Simulation summary

We ran PBEsol on GaBP2 (R3m, #160) ((0001) biaxial strain, ε = -4.5%) and found that its lowest optical-branch frequency at the BZ center (negative for an imaginary mode) is 114.9 1/cm. We ran MACE-MPA-0 (machine-learned potential) on CoAgCu (P3m1) (-4.5% biaxial strain in the (0001) plane) and found that its cell volume per atom is 13 Å³ per atom. When phenacite-type trigermanium tetranitride is calculated with TPSS, the calculated band gap is 1.9 eV. We ran GLLB-SC on RbI (Pm-3m) (on the lattice of CsI) and found that its electron band mass is 0.36 m₀. In experiments on unstrained RbI (Fm-3m), the electron mass is 0.72 m_e (polaron mass, cyclotron resonance). When Ga5AlP5As (Cm) (at 1.5 GPa) is calculated with HSE06@PBE, the calculated band gap is 1.2 eV. We ran SevenNet-l3i5 (machine-learned potential) on ordered Ta0.5Nb0.5N (P321, #150) (+0.75% axial strain in the [1-100] direction) and found that its cell volume per atom is 12 Å³ per atom. We ran PET-OMat-S (machine-learned potential) on SnWO5 (Pmm2, #25) (remark: doubtful: it relaxed to a cell whose proportions differ from the given one's by over 8%) and found that its cell volume per atom is 13 Å³ per atom. When BaB6 (Pm-3m) (+3% biaxial strain in the (111) plane, other dimensions held) is calculated with revPBE+D3(BJ) (remark: without LO-TO splitting), the maximum zone-center phonon frequency (no LO-TO splitting) is 1045 1/cm. When elpasolite Cs2KYF6 is calculated with LDA (remark: without LO-TO splitting), the maximum zone-center phonon frequency (no LO-TO splitting) is 516 1/cm. We ran PBE on TiSiO4 (titanium orthosilicate) (Cmmm, #65) and found that its mh* (harmonic average over directions) is 1.895 m₀, its G_VRH is 144.5 GPa, its Young's modulus (Voigt–Reuss–Hill average) is 360.0 GPa, its Poisson's ratio (Hill) is 0.245 and its longitudinal sound velocity vl (polycrystalline) is 10.17 km/s. We ran WC on NiMo (P-6m2, #187) (in the unit cell of NiFe) and found that its near-Fermi-level density of states (DOS, window half-width ≈ 0.2 eV) is 0.721 states/eV per atom, its average vF is 6.017 10⁵ m/s and its maximum local spin moment is 0.000 μ_B. We ran r2SCAN+SOC on a 2D form of PbSeO3 (lead(II) selenite) (biaxial in-plane strain ε = +3%) and found that its electron affinity χ is 2.5 eV.